Calculated properties

According to PET-OMAD-S (machine-learned potential), the point defect V_B⁰ in TaRu₃B [Pm3̄m] (35-atom cell, from the pure elements) has a defect formation enthalpy ΔHf of 0.04 eV.
At the rev-vdW-DF2 level, the point defect Ti_Hf⁰ in Hf₂TiSi₂ [P4/mbm] (30-atom cell, from the pure elements) (remark: doubtful: it includes the strain energy of another functional's geometry) shows a defect formation enthalpy ΔHf of 0.23 eV.
According to SevenNet-l3i5 (machine-learned potential), the point defect V_Ca⁰ (next to 12 Au and 4 Sn) in Ca₃Au₈Sn₃ [P1̄] (28-atom cell, from the pure elements) has a defect formation enthalpy ΔHf of 2.54 eV.
At the r2SCAN+rVV10+SOC level, the point defect V_Y⁰ (11-fold site) in Y₆PdBi₂ [P31m] (27-atom cell, from the pure elements) (remark: doubtful: it includes the strain energy of another functional's geometry) shows a defect formation enthalpy ΔHf of 1.78 eV.
According to DFT (r2SCAN), the point defect V_K⁰ (8-fold site) in K₃CrO₈ [I4̄2m] (24-atom cell, from the pure elements) has a defect formation enthalpy ΔHf of 3.92 eV.
At the PET-OMat-S (machine-learned potential) level, a neutral Pt-on-Ge antisite in CaCuPtGe2 [I-4m2] (25-atom cell, from the pure elements) shows a defect formation enthalpy ΔHf of 0.03 eV.
At the DFT (LDA) level, a neutral Ga vacancy (site 1 of 3) in Co6Ga5Ge [Cmmm] (36-atom cell, from the pure elements) (remark: doubtful: it includes the strain energy of another functional's geometry) shows a defect formation enthalpy ΔHf of 1.74 eV.
At the DFT-PBEsol level, the point defect V_Cu⁰ in Mg₅CuZn₄ [P4/mmm] (40-atom cell, from the pure elements) shows a defect formation enthalpy ΔHf of 0.39 eV.
At the DFT-PBEsol level, a neutral Mn vacancy in MnFe2Al [F-43m] (32-atom cell, from the pure elements) (remark: doubtful) shows a defect formation enthalpy ΔHf of 1.01 eV.
According to DFT-PBEsol, the point defect V_As⁰ in half-Heusler ZrIrAs (48-atom cell, from the pure elements) has a defect formation enthalpy ΔHf of 4.91 eV.
At the PET-OMAD-S (machine-learned potential) level, the point defect Cu_Al⁰ in TiIrCuAl [F4̄3m] (32-atom cell, from the pure elements) shows a defect formation enthalpy ΔHf of 1.43 eV.
At the DFT (r2SCAN) level, the point defect V_Sn⁰ (site 1 of 4) in La₃Co₂Sn₇ [P2/m] (24-atom cell, from the pure elements) shows a defect formation enthalpy ΔHf of 1.03 eV.
At the DFT (r2SCAN) level, the point defect V_Co⁰ in CoCuAl [P3m1] (27-atom cell, from the pure elements) shows a defect formation enthalpy ΔHf of 1.50 eV.
At the hybrid DFT (HSE06) level, a neutral Ga vacancy in Cu2GaAlO4 [Pmma] (32-atom cell, from the pure elements) (remark: doubtful: it includes the strain energy of another functional's geometry) shows a defect formation enthalpy ΔHf of 8.23 eV.
At the r2SCAN+SOC level, the point defect Sc_Pt⁰ in Sc₄IrPt₂Zn [R3̄m] (32-atom cell, from the pure elements) shows a defect formation enthalpy ΔHf of 3.30 eV.
At the r2SCAN+rVV10 level, the point defect V_Cr⁰ in CrB₂ (chromium diboride) [P6₃/mmc] (48-atom cell, Cr-rich) shows a defect formation enthalpy ΔHf of 3.26 eV.